Calculated properties

NaHg2 in P6/mmm by r2SCAN → absolute value of the nuclear quadrupole coupling constant of mercury 139 MHz, highest-frequency Hg NQR line 69.4 MHz
Bi2CaBa2 in Cmc2_1, electrons in the conduction band by r²SCAN with spin–orbit coupling (remark: The undoped crystal's own electrons and holes change the coefficient by 10 μV/K or more up to 10¹⁸ per cm³ at 900 K, and the second set's often at heavier doping and lower temperature too. Those values hang on the gap, and on giving electrons and holes the same relaxation time. r2SCAN usually makes a gap too narrow. HSE06 gives these bands a gap of 0.95 eV) → peak thermoelectric power factor per relaxation time at 300 K 5.3 ×10¹⁰ W/(m K² s), peak thermoelectric power factor per relaxation time at 600 K 14 ×10¹⁰ W/(m K² s)
AgH3C5O3S in P-1, at 300 K by r2SCAN → Λ_median of heat-carrying phonons 17 nm
CaAu2F8 in I422 by r2SCAN → √⟨u²⟩ per Cartesian component for Ca at 298 K 0.105 Å, √⟨u²⟩ per Cartesian component for Au at 298 K 0.099 Å, √⟨u²⟩ per Cartesian component for F at 298 K 0.133 Å